First-principles data

| compound | space group | case | method | remark | result |
|---|---|---|---|---|---|
| WSiC2 | P63mc | Nb substituting for W, 1 in 8 | GGA-PBE | - | density of states within about 0.4 eV of the Fermi energy 0.393 states/eV per atom |
| AlInNSb | #160 | - | GGA-PBE | - | density of states within about 0.4 eV of the Fermi energy 0.230 states/eV per atom |
| ordered Zr0.5Ti0.5H | #47 | neutral H self-interstitial, 32-atom cell | GGA-PBEsol | - | density of states within about 0.4 eV of the Fermi energy 0.584 states/eV per atom |
| FeInO3 | #194 | neutral In vacancy, 30-atom cell | GGA-PBEsol | doubtful | density of states within about 0.4 eV of the Fermi energy 0.380 states/eV per atom; degree of spin polarisation around EF -58.04 %; total magnetic moment per cell 19.63 μB; maximum spin magnetic moment on a single atom 2.730 μB |
| ZnAl6 | R-3m | Si substituting for Al (site 1 of 3), 1 in 24 | DFT-LDA | - | density of states within about 0.4 eV of the Fermi energy 0.359 states/eV per atom |
| GaIn3As2Sb2 | #6 | Sn-for-Sb substitution (4-fold site), 12.5% Sn | optB88-vdW | - | density of states within about 0.4 eV of the Fermi energy 0.380 states/eV per atom |
| ThBaTe4 | #12 | I-for-Te substitution (next to 1 Te), 1 in 24 | r²SCAN+D3(BJ)-ATM | - | density of states within about 0.4 eV of the Fermi energy 0.110 states/eV per atom |
| Ni3CoSi8 | #221 | neutral Si vacancy, 24-atom cell | GGA-PBE | - | density of states within about 0.4 eV of the Fermi energy 0.261 states/eV per atom |